Simulation summary

Hf2CO in P4/nmm by PBEsol -> volume per atom 11.9 Å³/atom
orthorhombic Hg3SSeTe in Imm2 by PET-OMat-S (machine-learned potential) -> volume per atom 31.4 Å³/atom
MgZr$_{3}$N in Pm$\bar{3}$m, No. 221 by SevenNet-0 (machine-learned potential) -> volume per atom 19.1 Å³/atom
Mo4TeSSe6 in Cm by GFN1-xTB (tight binding) (remark: doubtful: it relaxed to a cell whose proportions differ from the given one's by over 8%) -> volume per atom 19.8 Å³/atom
ordered Hf$_{0.75}$Ti$_{0.25}$Sn$_{2}$ in P422, No. 89 by optPBE-vdW -> volume per atom 25.2 Å³/atom
Y$_{2}$Ni$_{2}$Ga in Immm, No. 71, biaxially strained by -0.75% in the (001) plane by PET-OMat-S (machine-learned potential) -> volume per atom 18.5 Å³/atom
V$_{6}$SiAs in Pm$\bar{3}$, No. 200 by HSEsol -> volume per atom 12.5 Å³/atom
Nb$_{3}$PtN in Pmmm, No. 47 by PBEsol -> volume per atom 14.5 Å³/atom